Q: What does HSE06 give for Bi substituting for Sn in SrGaSnH (space group P3m1) (1 in 9)?
A: The theoretical widest gap in the density of states around E_F is 0.227 eV, the theoretical HOMO-LUMO energy gap ΔE_HL is 0.000 eV and the highest spin magnetic moment among all atomic sites is 0.070 Bohr magnetons.

Task: estimate the RPBE result for NaLi5MnCl8 (space group Immm, No. 71) (remark: doubtful: it includes the strain energy of another functional's geometry).
Answer: E_f -1.63 eV/atom